Calculated properties

DFT-PBEsol run on Ca3Pd2Au7 (C2/m, monoclinic) (remark: doubtful: it relaxed to a cell whose proportions differ from the given one's by over 8%) finished: ΔE_f = -0.6 eV atom⁻¹
DFT (r2SCAN) run on Mn4Co5Ni (P4/mmm, tetragonal) finished: ΔE_f = -0.1 eV atom⁻¹
r²SCAN+SOC run on Hf2ZrC2N (P-3m1, trigonal) (remark: doubtful: it includes the strain energy of another functional's geometry) finished: ΔE_f = -1.4 eV atom⁻¹
r²SCAN+D3(BJ) run on Pt2S3Se (Cm, monoclinic) finished: ΔE_f = -0.5 eV atom⁻¹
DFT-PBEsol run on Ti5Zn2Ga5 (C2/m) finished: ΔE_f = -0.4 eV atom⁻¹
hybrid DFT (HSE06) run on Cs2PbZn2S4 (C2/m, monoclinic) finished: ΔE_f = -1.0 eV atom⁻¹
hybrid DFT (HSE06) run on Na2MgZrSe4 (P2/m, monoclinic) finished: ΔE_f = -1.5 eV atom⁻¹
PET-MAD-S 1.6 (machine-learned potential) run on Ta5W4Cu (P4/mmm, tetragonal) finished: ΔE_f = 0.0 eV atom⁻¹
mBEEF run on Hg6SeSTe4 (Cm) finished: ΔE_f = -0.2 eV atom⁻¹
DFT (r2SCAN) run on HfS (I41md) finished: ΔE_f = -1.7 eV atom⁻¹
DFT (LDA) run on TiMoSeTe3 (C2/m), sheet, 1 layer (remark: doubtful: it includes the strain energy of another functional's geometry) finished: ΔE_f = -0.4 eV atom⁻¹
PET-MAD-S 1.6 (machine-learned potential) run on Al5N3As2 (C2) finished: ΔE_f = -0.9 eV atom⁻¹